Computed values

PbSn2PoTe2 [I4/mmm] by HSE06 with spin-orbit coupling → Rashba contribution to the spin texture at the conduction band edge (HSE06) 0.00 %, valley splitting Δv of the valence band edge at the HSE06 level 0.000 meV, difference between the minimum direct gap and the fundamental gap (HSE06+SOC) 0.16 eV
trigonal Ba3BiC3H3TeIF6 [P3] by HSE06 with spin-orbit coupling → Rashba contribution to the spin texture at the conduction band edge (HSE06) 100 %, single-axis share of the spin texture at the conduction band minimum in HSE06 50 %, HSE06 overall share of conduction-band-edge spins along a single axis 50 %, valley splitting Δv of the valence band edge at the HSE06 level 0.000 meV, difference between the minimum direct gap and the fundamental gap (HSE06+SOC) 0.03 eV
Bi2HfO4S [P21/c] by HSE06 with spin-orbit coupling → Rashba contribution to the spin texture at the conduction band edge (HSE06) 0.00 %, valley splitting Δv of the valence band edge at the HSE06 level 0.000 meV, difference between the minimum direct gap and the fundamental gap (HSE06+SOC) 0.57 eV